r2SCAN+U run on columbite-type nickel metavanadate (remark: the magnetic order is undecided) finished: largest local moment = 1.67 Bohr magnetons, saturation magnetization = 0.26 T, energy advantage of parallel spin alignment over the best alternative arrangement = 0.0 meV per magnetic atom
GGA-PBEsol run on hexagonal Zr₂Fe₃Ge [P6₃/mmc, no. 194] finished: rigidity modulus = 96 GPa, Young's modulus = 245 GPa
r2SCAN+rVV10 run on rhombohedral Ca₂Au₁₇ [R3̄m, no. 166] finished: degree of elongation of the equilibrium particle shape = 1.07, flatness of the crystal's equilibrium form = 1, Wulff area fraction of the main facet family = 16 %, Wulff-shape surface energy Σγ_hkl A_hkl/ΣA_hkl = 1.15 J m-2, formation energy of a 5-nanometer particle = -0.070 eV atom⁻¹, Wadell sphericity of the Wulff polyhedron = 0.98
r²SCAN run on cubic SrMnO₃ (strontium manganite) [Pm3̄m, no. 221], (211) face (remark: on (211), N next to Mn and Sr, H to Mn and O) finished: r2SCAN NH₃* dissociation barrier = 0.55 eV, r2SCAN transition-state energy for NH₃ dissociation = -0.251 eV